| crystal | symmetry | system | functional | remark | surface energy γ [J/m^2] |
|---|---|---|---|---|---|
| (100)-oriented orthorhombic Ti3Ba2O8 surface | #65 | - | DFT (r2SCAN) | - | 0.9 |
| LuZr2Pt3Sn2Bi | Imm2 | (130) surface | DFT (r2SCAN) | - | 1.6 |
| YPt2B | P6222 | (10-10) surface | DFT (r2SCAN) | - | 1.8 |
| (112)-oriented monoclinic InTlSe2 surface | #15 | - | r²SCAN+rVV10 | perhaps lowered by a distortion | 0.4 |
| (110)-oriented Heusler AlTaRu2 surface | #225 | - | DFT (r2SCAN) | - | 3.0 |
| (110)-oriented triclinic Al7Ga8InCu15KTe32 surface | #1 | - | DFT (r2SCAN) | may be polar | 0.3 |
| (11-23)-oriented rhombohedral Al3CrZr2 surface | #166 | - | DFT (r2SCAN) | - | 1.8 |
| (102)-oriented chalcopyrite BeGeAs2 surface | - | - | DFT (r2SCAN) | - | 1.0 |
| CuAg3Zn2 | C2/m | (20-1) surface | DFT (r2SCAN) | - | 1.1 |
| PdPt3Hg4 | P4/mmm | (110) surface | DFT-PBEsol | - | 1.1 |
| Fe7Ga3 | C2/m | (100) surface | DFT (r2SCAN) | - | 1.8 |
| (113)-oriented orthorhombic CrAg2O4 surface | #70 | no spin | DFT (r2SCAN) | - | 0.4 |
| (10-12)-oriented NiAs-type BaO surface | - | - | DFT (r2SCAN) | - | 0.7 |
| (001)-oriented monoclinic TiAl23GdSi5O48 surface | #6 | - | DFT (r2SCAN) | may be polar | 1.1 |
| Pd5CuAu3In | C2/m | (110) surface | DFT (r2SCAN) | - | 1.3 |
| (111)-oriented tetragonal AlAcBa2O5 surface | #140 | - | DFT (r2SCAN) | perhaps lowered by a distortion | 0.7 |
| (0001)-oriented rhombohedral Sn4LiSe8 surface | #166 | - | DFT (r2SCAN) | - | 0.1 |
| Ga5IrSi3O15 | P21/m | (001) surface | DFT (r2SCAN) | - | 0.6 |
| (10-10)-oriented trigonal SnAlNaP2 surface | #156 | - | r²SCAN+rVV10 | - | 0.7 |
| (10-12)-oriented hexagonal BiPdMg surface | #194 | - | r²SCAN+rVV10 | perhaps lowered by a distortion | 0.4 |
| (001)-oriented monoclinic Hg8Cu16BiSi7Te31I surface | #8 | - | DFT (r2SCAN) | - | 0.3 |
| (001)-oriented monoclinic Ni22Ge7S4 surface | #8 | - | r²SCAN+rVV10 | - | 0.1 |
| (10-1)-oriented monoclinic SnTe5 surface | #10 | - | r²SCAN+rVV10 | - | 0.4 |
| (001)-oriented tetragonal Zn4CuNi3 surface | #123 | no spin | DFT (r2SCAN) | - | 1.4 |
| Bi6RhThO8(NO3)8 | Cm | (221) surface | r²SCAN+rVV10 | perhaps lowered by a distortion | 0.3 |
| (0001)-oriented trigonal YHoLi2Te4 surface | #164 | - | r²SCAN+rVV10 | - | 0.5 |
| (010)-oriented orthorhombic Na2O surface | #62 | - | DFT (r2SCAN) | - | 0.6 |
| Cr4Nb9S16 | C2 | (10-1) surface | DFT (r2SCAN) | - | 1.0 |
| (103)-oriented tetragonal RhFe surface | #129 | - | DFT (r2SCAN) | - | 2.4 |
| (401)-oriented orthorhombic Sn3Ir surface | #64 | - | DFT (r2SCAN) | - | 0.8 |
| (110)-oriented orthorhombic Al2OsFeTa2 surface | #63 | - | DFT (r2SCAN) | - | 2.4 |
| (20-23)-oriented hexagonal SnTi3N2 surface | #194 | - | DFT (r2SCAN) | - | 1.4 |